DFT results

| Compound | System | Theory | Remark | Core-level Ta 4f7/2 binding-energy shift (relative to the substrate's own line) [eV] |
|---|---|---|---|---|
| bare θ-TaN(0001), ending in Ta | surface Ta atom (bonded to 3 N, and to 2 F of the adsorbate; 0.1 Å above the adsorbate-free surface's top heavy atom) beside reacted MoF6 (split into F4Mo (on Ta) and 2 × F (on Ta)), coverage 1.12 × 10¹⁴ cm⁻² | PBEsol ΔSCF on r2SCAN+rVV10 geometries | its lab check passed, but had no case like this; the surface is metastable, as it has a lower form; other products may be lower | -0.11 |